Simulation summary

## HfZr4Zn5 [P4/mmm], Mo substituting for Hf, 1 in 4
r2SCAN results
a-axis lattice constant: 3.310 Å
lattice parameter c: 16.46 Å
⟨d_NN⟩ (dopant site, 8-fold coordination): 2.770 Å
change in average atomic volume: -0.928 %

## RuNi7 [Fm-3m], Co substituting for Ru, 1 in 4
r2SCAN results
a-axis lattice constant: 7.054 Å
⟨d_NN⟩ (dopant site, 12-fold coordination): 2.466 Å
change in average atomic volume: -1.271 %

## CsLiCu2Br4 [I222, no. 23]
HSE06 results
a-axis lattice constant: 6.745 Å
lattice parameter b: 8.661 Å
lattice parameter c: 9.327 Å
crystal density: 3.575 g cm⁻³
mean distance to the closest neighbouring atom: 2.495 Å
minimum nearest-neighbour distance: 2.272 Å

## WPt12Al3 [P4/mmm, no. 123], nickel atom occupying an aluminum lattice site (Ni_Al) (site 1 of 2), 1 in every 6 substituted
r2SCAN results
a-axis lattice constant: 3.906 Å
lattice parameter c: 15.63 Å
⟨d_NN⟩ (dopant site, 12-fold coordination): 2.752 Å
change in average atomic volume: -0.242 %

## Ba2Ca2SbBiS [I4mm, no. 107]
r2SCAN results
a-axis lattice constant: 5.268 Å
lattice parameter c: 18.17 Å

## MgPd2Ga [P4/mmm], Cd substituting for Ga, 1 in 8
r2SCAN results
a-axis lattice constant: 4.346 Å
lattice parameter c: 3.195 Å
⟨d_NN⟩ (dopant site, 8-fold coordination): 2.803 Å
change in average atomic volume: 1.225 %

## Au5Ag6Sn [Immm, no. 71]
r2SCAN results
a-axis lattice constant: 4.063 Å
lattice parameter b: 8.488 Å
lattice parameter c: 12.41 Å
crystal density: 13.59 g cm⁻³
mean distance to the closest neighbouring atom: 2.885 Å
minimum nearest-neighbour distance: 2.872 Å

## Au3In3BiSb2 [P3m1, no. 156]
PBEsol results
a-axis lattice constant: 4.631 Å
lattice parameter c: 12.12 Å
crystal density: 10.24 g cm⁻³
mean distance to the closest neighbouring atom: 2.869 Å
minimum nearest-neighbour distance: 2.825 Å

## Ca2Pd2Cu [C2/m, no. 12]
r2SCAN results
a-axis lattice constant: 7.055 Å
lattice parameter b: 8.555 Å
lattice parameter c: 4.273 Å

## ZnO [Pnma, no. 62]
HSE06 results
a-axis lattice constant: 11.36 Å
lattice parameter b: 3.300 Å
lattice parameter c: 5.237 Å
crystal density: 5.508 g cm⁻³
mean distance to the closest neighbouring atom: 1.944 Å
minimum nearest-neighbour distance: 1.942 Å
experiment: ZnO (zincite, P63mc): density = 5.68 g/cm³ (from specific gravity)

## GeO, fluorine atom occupying an oxygen lattice site (F_O) in a sheet, 1 in every 16 substituted
r2SCAN results
a-axis lattice constant: 2.935 Å
lattice parameter b: 4.379 Å
vertical distance between the top and bottom atoms: 3.129 Å
relative variation of the area per atom: 0.238 %

## hexagonal Sb2Te [P-3m1, no. 164], selenium atom occupying a tellurium lattice site (Se_Te) (3-fold site), 8.33% Se substitution
r²SCAN+D3(BJ) results
a-axis lattice constant: 4.295 Å
lattice parameter c: 17.75 Å
⟨d_NN⟩ (dopant site, 3-fold coordination): 2.824 Å
change in average atomic volume: -0.679 %

## HfGe2 [P3212]
r2SCAN results
a-axis lattice constant: 5.102 Å
lattice parameter c: 7.017 Å

## A15 Mo3Si, palladium atom occupying a silicon lattice site (Pd_Si), 25% Pd substitution
r2SCAN results
a-axis lattice constant: 4.908 Å
⟨d_NN⟩ (dopant site, 12-fold coordination): 2.768 Å
change in average atomic volume: 1.392 %

## Hf5Si3 [P63/mcm, no. 193]
r2SCAN results
a-axis lattice constant: 7.866 Å
lattice parameter c: 5.475 Å
experiment: a = 7.89, c = 5.55 Å (Mn5Si3 type)

## Cu2CdGeTe4 [I-42m, no. 121], gold atom occupying a copper lattice site (Au_Cu), 10% Au substitution
r2SCAN results
a-axis lattice constant: 6.203 Å
lattice parameter c: 12.03 Å
⟨d_NN⟩ (dopant site, 4-fold coordination): 2.718 Å
change in average atomic volume: 0.974 %